{"formula": "rhombohedral SrMg2Mo3O12", "sg": "R-3c", "xc": "r2SCAN", "density [g/cm3]": 3.39, "decomposition energy (negative if stable) [meV per atom]": 32, "E_coh [eV atom⁻¹]": 5.68}
{"formula": "NaPbLaSn(P2S6)2", "sg": "P1", "xc": "SCAN", "density [g/cm3]": 3.58}
{"formula": "tetragonal Ir5Sn6Bi", "sg": "I4mm", "xc": "r2SCAN", "density [g/cm3]": 12.82, "decomposition energy (negative if stable) [meV per atom]": 32, "E_coh [eV atom⁻¹]": 5.00, "D(E_F) [per eV per atom]": 0.14}
{"formula": "cubic Ti2TcRu", "sg": "Fm-3m", "xc": "r2SCAN", "density [g/cm3]": 8.40, "decomposition energy (negative if stable) [meV per atom]": -2, "E_coh [eV atom⁻¹]": 6.18, "D(E_F) [per eV per atom]": 0.66}
{"formula": "CaB2O4", "sg": "P6/mcc", "xc": "r2SCAN", "density [g/cm3]": 1.12, "decomposition energy (negative if stable) [meV per atom]": 195, "E_coh [eV atom⁻¹]": 6.43, "measured": "CaB2O4 (calciborite, Pccn): density = 2.88 g/cm³"}
{"formula": "hexagonal KSnBi", "sg": "P6_3mc", "xc": "r2SCAN", "density [g/cm3]": 5.24, "E_coh [eV atom⁻¹]": 2.48}
{"formula": "Pd2CuGa", "sg": "I4/mmm", "xc": "PBEsol", "density [g/cm3]": 10.66, "D(E_F) [per eV per atom]": 0.24}
{"formula": "monoclinic HgTe6", "sg": "C2", "xc": "r²SCAN+rVV10", "density [g/cm3]": 6.84, "decomposition energy (negative if stable) [meV per atom]": 3, "E_coh [eV atom⁻¹]": 2.27}